Computed values

With r²SCAN-D4//ωB97X-D3(BJ), we obtain for the gas-phase dissociative ionization e⁻ + CrO2Et2 → CrO2Et + C2H5⁺ + 2 e⁻ (remark: not checked against measurements; the double hybrid and the other functionals disagree) a thermochemical onset at 0 K of 10.25 eV.
Calculations on Mn diffusion by exchange with a vacancy in hexagonal niobium nitride (space group No. 187) (on N's site, paired with a vacancy of N) with optB86b-vdW on r²SCAN geometries (remark: not checked against measurements; an upper bound; a lower path may be missing; activation energies built on it missed their lab check) yield a migration barrier within the (001) plane of 3.20 eV, an upper bound on the barrier to 3D long-range migration, E_m of 4.98 eV and a maximum saddle-point energy of the dopant-moving jumps, with the lowest dopant–vacancy pair as zero of 2.36 eV.
With r²SCAN with semicore states, we obtain for an O atom (bonded to 2 In and 1 Zn at 1.99 to 2.09 Å) in non-crystalline In–Ga–Zn oxide with [In]:[Ga]:[Zn] = 5:1:6 (defect-free, quenched sample 6) (remark: such values missed their lab check; a learned potential made the glass) a ¹⁷O QCC (C_Q) of 4.05 MHz.
Calculations on the band of the Si-O stretch of OH bonded to Si (the higher in wavenumber of 2 such; one mode per cell) at the reacting site before the step O-H* + O-HfI3* → (O)2HfI2* + HI (earlier: HfI4 binds at O-H and loses I as HI) on amorphous SiO2 surface with 4.1 OH groups per nm² (1.5 nm² cell) with r²SCAN+rVV10 (remark: not checked against measurements; one small patch, and a learned potential made the glass) yield a per-cell infrared absorption intensity for light polarized normal to the surface of 4.5 km/mol.
Calculations on a Zn atom (bonded to 4 O; 2.51 Å from the defect) at interstitial H (charge +1; as a hydroxyl; nearest metals Zn at 2.5 Å, Zn at 2.5 Å, In at 2.7 Å, In at 2.7 Å and In at 2.7 Å) in non-crystalline In–Ga–Zn oxide with [In]:[Ga]:[Zn] = 1:1:2 with r²SCAN (remark: such values missed their lab check; a learned potential made the glass; includes a lasting rearrangement of the glass) yield a ⁶⁷Zn quadrupolar coupling constant C_Q of -31.2 MHz and a quadrupolar asymmetry of 0.45.
With r²SCAN+rVV10, we obtain for t-ZrO2 (P42/nmc) co-doped on the anion sublattice with 3.12% N and 3.12% H (stress-free, Zr32O60N2H2 cell) a mean bond length around Zr of 2.159 Å and a mean bond length around H of 2.155 Å.
Calculations on the band of the bend of OH bonded to two Hf (the higher in wavenumber of 2 such; one mode per cell) at the reacting site before the step N-H* + SiMe3(NMe2) → N-SiMe3* + HNMe2 on aminated m-HfO2(001) (bridging NH2: 3.8 nm⁻², bridging OH: 3.8 nm⁻²) (1.1 nm² cell) with r²SCAN+rVV10 (remark: not checked against measurements) yield a per-cell infrared absorption intensity for light polarized normal to the surface of 0.2 km/mol.
Calculations on Al on Ge's site next to P on Ge's site in α-quartz GeO2 (space group P3121) (charge 0, C1 symmetry, local vibrational mode: the 12th highest of 12, in a phonon gap) with r²SCAN (remark: its lab check passed, but had no case like this; may lie within the host's longitudinal optical band) yield a mode frequency (harmonic) of 339 cm⁻¹.
With r²SCAN, we obtain for Hf diffusion by exchange with a vacancy in tetragonal Ru2Al3 (space group No. 139) (starting from Hf on Ru's site and a vacancy of Ru, whose lowest pair has Hf moved to Al's site) a Bader charge on Hf at the saddle point of 1.23 e, a transition-state hafnium magnetic moment of 0 μ_B, a relaxation volume at the saddle point of 15.0 Å^3, a nearest hafnium-aluminum distance at the transition state of 2.70 Å and a nearest hafnium-ruthenium distance at the transition state of 2.80 Å.
Calculations on the dissociation of adsorbed SiIOCH(CH3)2 into adsorbed CH3CH(CH3)O and SiI on Si-terminated C49 TiSi2(021) (lattice parameters a < c < b) with r²SCAN+rVV10//rev-vdW-DF2 (remark: the same calculation in rev-vdW-DF2 missed its lab check) yield a forward barrier E_a,fwd, referenced to the adsorbed reactant of 0.45 eV.
With transition-state theory with Eckart tunneling on ωB97M-V//ωB97X-D3(BJ), we obtain for the reaction of HfCl3F with HF to form HfCl2F2 and HCl in the gas phase (remark: this method missed its lab check on rates) a decadic logarithm of the reaction rate constant in cm³ per molecule per second at 100 °C in the high-pressure limit of -12.5, a decadic logarithm of the reaction rate constant in cm³ per molecule per second at 200 °C in the high-pressure limit of -12.6, a decadic logarithm of the reaction rate constant in cm³ per molecule per second at 300 °C in the high-pressure limit of -12.6 and a decadic logarithm of the reaction rate constant in cm³ per molecule per second at 400 °C in the high-pressure limit of -12.6.
With r²SCAN + T-matrix and Boltzmann transport, we obtain for interstitial Fe in hexagonal gallium nitride (charge +3, 5 unpaired electrons, no free-carrier scattering, averaged over directions) (remark: this method missed its lab check on dopants that give free carriers; the defect's scattering is probably a little low; leaves out scattering by the defect's spin or reorientation) a critical defect concentration for a 10% drop in κ_L at room temperature of 3.6e+18 cm^-3 and a critical defect concentration for a 50% drop in κ_L at room temperature of 5.6e+19 cm^-3.
Calculations on a defect pair of a substitutional Ge impurity at the Al site and an O self-interstitial in α-alumina (space group No. 167) (charge 0, spin 1/2, about C1 symmetry, nucleus: Al with 6 O at 1.82 to 2.13 Å, 1.85 Å from the atom with the most spin) with DD-PBE0 on HSE06 geometries (remark: this charge is never the stable one; the isotropic part lacks core polarization) yield an isotropic component of the aluminum-27 hyperfine interaction of -14.7 MHz and an axial part b of the aluminum-27 hyperfine interaction (A∥ = A_iso + 2b) of 0.81 MHz.
With PBEsol, we obtain for the band of the antisymmetric Si-Cl stretch of Cl bonded to Si (mixed with the symmetric Si-N stretch of NH bonded to two Si; 2 modes per cell) at the reacting site after the step N-H* + SiCl4 → N-SiCl3* + HCl on β-Si3N4(0001) covered with NH2 (6.0 nm⁻²) and NH (6.0 nm⁻²) (1.5 nm² cell) (remark: the product may have lower forms) a d_avg of the bonds involved in the stretching mode of 2.056 Å.
With LAK on r²SCAN geometries, we obtain for an O atom (bonded to 2 In and 2 Ga; 3.56 Å from the defect) at an O vacancy holding one H (charge -1; as H on metal; the missing O was bonded to 3 In and 1 Zn; nearest metals In at 2.1 Å, In at 2.1 Å, In at 2.4 Å, Zn at 2.4 Å and Zn at 3.0 Å) in a-InGaZnO4 (remark: such values missed their lab check; a learned potential made the glass; it may ionize in a larger cell; metals trap two of the electrons, and in HSE06 such forms are almost never as stable as charge +1) a ¹⁷O QCC (C_Q) of 1.63 MHz.
Calculations on the band of the rock of CH3 bonded to C (mixed with the rock of CH3 bonded to N; the highest in wavenumber of 3 such; 2 modes per cell) at the reacting site after the step O-H* + Hf(NEtMe)4 → O-Hf(NEtMe)3* + HNEtMe on silicon (100)-(2×1) surface with one OH group and one hydrogen atom per dimer and the groups lined up on one side of the row (1.2 nm² cell) with rev-vdW-DF2 (remark: the product may have lower forms) yield a harmonic vibrational frequency (intensity-weighted average) of 1068 cm⁻¹.